Calculated properties

S1 Se8 [C2] | r2SCAN | energy of formation 0.01 eV/atom
As5 Cd2 Ga1 S1 Si2 Zn1 [P1] | r2SCAN | electronic permittivity by r2SCAN 9.73
K1 Nb1 S2 [P21/m] | r2SCAN | shear modulus 40 GPa | Young's modulus 99 GPa
Hf1 O1 S1 [P63mc] | r2SCAN+rVV10 | density 8.05 g/cm³ | cohesive energy 6.93 eV/atom
As2 Ge3 Hg1 Si4 [C2] | r2SCAN+rVV10 | calculated band gap 0.69 eV
YAG (Y3Al5O12) [Ia-3d] | r2SCAN | bulk modulus 187 GPa; vs experiment: bulk modulus = 186 GPa (garnet)
Au1 In5 Te8 [P-42m], temperature: 300 | r2SCAN+rVV10 | lattice thermal conductivity in its best direction at 300 K by the Boltzmann equation in r2SCAN 0.89 W/(m K) | mean lattice thermal conductivity with one isotope of each element at 300 K by the Boltzmann equation in r2SCAN 0.74 W/(m K) | share of the heat-carrying phonons' scattering that is by four-phonon collisions at 300 K by the Boltzmann equation in r2SCAN 21.9 % | free path beyond which half of the heat is carried at 300 K by the Boltzmann equation in r2SCAN 9.3 nm | lattice thermal conductivity along a at 300 K by the Boltzmann equation in r2SCAN 0.89 W/(m K) | lattice thermal conductivity along b at 300 K by the Boltzmann equation in r2SCAN 0.89 W/(m K)
ScIn(OCN)2(OH)4 [P1] | HSE06 | static permittivity 6.2
Er5Ga3 [P63/mcm] | r2SCAN+rVV10 | spin polarisation of the current, negative for the minority spin -1 % | root-mean-square Fermi velocity 1.72 10⁵ m/s | lowest plasma frequency of any direction 1.51 eV | resistivity times mean free path 32.2 10⁻¹⁶ Ω m² | resistivity times mean free path, along the best axis 21.6 10⁻¹⁶ Ω m² | resistivity times mean free path, along the worst axis 42.6 10⁻¹⁶ Ω m²
La1 N4 Na1 Zr2 [R-3m], temperature: 300, bands: hse06, carriers: electrons, doping: 19 | AMSET without the carriers' screening of phonons (r2SCAN's bands fitted to HSE06's, with spin-orbit coupling) | Seebeck coefficient with 10¹⁹ electrons per cm³ at 300 K by AMSET -339 μV/K | peak power factor with electrons at 300 K by AMSET 10.3 μW/(cm K²) | peak power factor with electrons at 300 K by AMSET along the best axis 12.2 μW/(cm K²) | ratio of the best axis's peak power factor with electrons at 300 K by AMSET to the worst axis's at that doping 1.9 | peak figure of merit with electrons at 300 K for an assumed lattice 0.29
Ba1 O5 Sr2 Ti1 [P4/ncc] | r2SCAN | density 5.12 g/cm³ | energy above competing phases 19 meV/atom | cohesive energy 5.95 eV/atom
F32 V15 [P-1] | r2SCAN (remark: the magnetic order is undecided) | net moment 0.91 μB/atom
Cs4PrDy2BiS8 [C2/m] | r2SCAN | volume 30.2 Å³/atom
As4 B2 Ge1 O13 Si1 [P1] | HSE06 (remark: without LO-TO splitting) | top optical phonon 1365 cm-1
Ga2 Pd1 [Fm-3m] | r2SCAN | bulk modulus 111 GPa
3R-LiTiS2 [R-3m] | r2SCAN | shear modulus 46 GPa | Young's modulus 112 GPa
O27 Pt8 Y8 [C2] | r2SCAN | shear modulus 96 GPa | Young's modulus 248 GPa
half-Heusler ScNiSb [F-43m] | Meep, on r2SCAN with the gap of HSE06 | wire-grid extinction ratio at 365 nm 39.1 dB | wire-grid transmittance at 365 nm 62 %
Sc2RhIr [P4/mmm], (211) surface | PBEsol | surface energy 2.13 J/m2
spinel MgRh2O4 [Fd-3m] | r2SCAN | energy of formation -1.50 eV/atom
Ru1 Sc1 Tc3 Zr1 [P63mc], spin-orbit: if heavy | anisotropic Eliashberg theory in r2SCAN | superconducting temperature by anisotropic Eliashberg theory in r2SCAN, with any correction for spin-orbit coupling 3.2 K
(01-11) Be17 Ti2 surface [R-3m] | r2SCAN | surface energy 2.71 J/m2
O20 Sb1 V7 [P1] | r2SCAN+rVV10 | density 4.61 g/cm³ | energy above competing phases 23 meV/atom | cohesive energy 5.73 eV/atom
pyrochlore Gd2Sn2O7 | r2SCAN | lowest optical vibration at Γ 62 cm⁻¹
Cu4 Nb5 Zr3 [P4/mmm] | r2SCAN | density 8.04 g/cm³ | energy above competing phases 40 meV/atom | cohesive energy 5.45 eV/atom | states at Fermi level 0.85 per eV per atom
Al1 Bi2 Ga1 [I-42d] | Meep, on r2SCAN+rVV10 | wire-grid extinction ratio at 365 nm 53.1 dB | wire-grid transmittance at 365 nm 58 %
C2 La1 Ni1 [Amm2] | r2SCAN | shear modulus 83 GPa | Young's modulus 207 GPa
Ba1 N2 Zn2 [I41/amd] | r2SCANh | energy of formation -0.36 eV/atom
ScCuAl4 [P4/mmm], (113) surface | r2SCAN | surface energy 1.45 J/m2
In1 Mg4 [I4/m] | r2SCAN | calculated band gap 0.00 eV
Cl1 Ga1 Se1 [P3m1] | HSE06+D3 | calculated band gap 3.36 eV
Ag1 H2 In1 P2 Sr2 [P-4m2] | r2SCAN | shear modulus 29 GPa | Young's modulus 72 GPa